Calculated properties

At the DFT-r2SCAN level, monoclinic LuTaSe4 [P2/c, monoclinic] (-2% [010] uniaxial strain) (remark: without LO-TO splitting) shows an ω_max(Γ) of 269 cm^-1.
At the DFT-PBEsol level, cubic Ca3Cd [Pm-3m, cubic] (remark: without LO-TO splitting) shows an ω_max(Γ) of 210 cm^-1.
At the DFT-r2SCAN level, rhombohedral Al5N2PAs2 [R3m, rhombohedral] (remark: without LO-TO splitting) shows an ω_max(Γ) of 717 cm^-1.
At the MACE-MPA-0 (machine-learned potential) level, tetragonal Cr8Al3B [P422, tetragonal] (same cell size and shape as W8Al3B) (remark: without LO-TO splitting) shows an ω_max(Γ) of 434 cm^-1.
At the DFT-r2SCAN level, orthorhombic Ga2AlP2As [Imm2, orthorhombic] (remark: without LO-TO splitting) shows an ω_max(Γ) of 432 cm^-1.
According to DFT-r2SCAN, orthorhombic AgGaSSe [I212121, orthorhombic] (remark: without LO-TO splitting) has an ω_max(Γ) of 343 cm^-1.
At the DFT-r2SCAN level, rhombohedral Ag3PO4 [R3c, rhombohedral] (remark: without LO-TO splitting) shows an ω_max(Γ) of 1002 cm^-1.
At the DFT-PBEsol level, tetragonal BaAl2Se4 [I4/m, tetragonal] (remark: without LO-TO splitting) shows an ω_max(Γ) of 429 cm^-1.
At the rVV10 level, rhombohedral Na2ScO6Br [R-3, rhombohedral] (remark: without LO-TO splitting) shows an ω_max(Γ) of 651 cm^-1.
At the DFT-HSE06 level, orthorhombic In4AlP4As [Imm2, orthorhombic] (ε_biax = +3% in the (010) plane, all other strains zero) (remark: without LO-TO splitting) shows an ω_max(Γ) of 378 cm^-1.
At the PET-MAD-S 1.6 (machine-learned potential) level, AlB2-type ZrB2 [P6/mmm, hexagonal] (+1.5% [0001]/[1-100] shear strain) (remark: without LO-TO splitting) shows an ω_max(Γ) of 683 cm^-1.
At the DFT-PBEsol level, tetragonal MgTa2Sn [P4/mmm, tetragonal] (remark: without LO-TO splitting) shows an ω_max(Γ) of 306 cm^-1.
At the DFT-HSE06 level, orthorhombic K2Li4BiSb [Pmm2, orthorhombic] (-2.25% [001] uniaxial strain) (remark: without LO-TO splitting) shows an ω_max(Γ) of 392 cm^-1.
According to PET-OMAD-S (machine-learned potential), TiOsIrAl [F-43m] (remark: without LO-TO splitting) has an ω_max(Γ) of 325 cm^-1.
According to PET-OMat-S (machine-learned potential), tetragonal TaNbCuNi [P4mm, tetragonal] (remark: without LO-TO splitting) has an ω_max(Γ) of 227 cm^-1.
At the DFT-r2SCAN level, hexagonal BaRh3B2 [P6/mmm, hexagonal] (ε_biax = +2% in the (0001) plane) (remark: without LO-TO splitting) shows an ω_max(Γ) of 532 cm^-1.